Formula & Symmetry & Method & Remark & Result \\
\hline
SrIn(BF$_4$)F$_2$ & P1, no. 1 & r2SCAN+rVV10 and r2SCAN & signs depend on the cell's orientation & e$_{21}$ 0.03 C/m2; e$_{22}$ 0.07 C/m2; e$_{23}$ 0.11 C/m2; e$_{24}$ 0.14 C/m2; e$_{25}$ -0.12 C/m2; e$_{26}$ 0.16 C/m2 \\
NdP3O9·3H2O & P-6 & r²SCAN & signs depend on the cell's orientation & e$_{11}$ -0.18 C/m2; e$_{22}$ 0.09 C/m2 \\